Computed values

Q: What does RPBE//rev-vdW-DF2 give for a layer of adsorbed CH3O on the Al/Cu-terminated (101) facet of θ-CuAl2 (1.41 nm² cell) (remark: not checked against measurements)?
A: The integral formation energy per adsorbate at 0.7 nm⁻² coverage, vs. CH4(g), H2O(g) and H2(g) is 0.44 eV and the integral formation energy per adsorbate at 7.1 nm⁻² coverage, vs. CH4(g), H2O(g) and H2(g) is 0.63 eV.